First-principles data

formula, case, functional, remark, "Mo 3d5/2 binding energy (referenced to the Fermi level, calibrated to one measured line) [eV]", Mo 3d5/2 chemical shift referenced to the substrate's own Mo 3d5/2 line [eV]
adsorbate-free Mo(110), "surface Mo atom (bonded to 10 Mo, and to 2 F of the adsorbate; level with the adsorbate-free surface's top heavy atom; one of 2 alike) beside reacted SF4 (split into S (on Mo) and 4 × F (on Mo)), θ = 0.89 nm⁻²", RPBE ΔSCF on r²SCAN+rVV10 geometries, "its lab check passed, but had no case like this; other products may be lower", 227.90, 0.00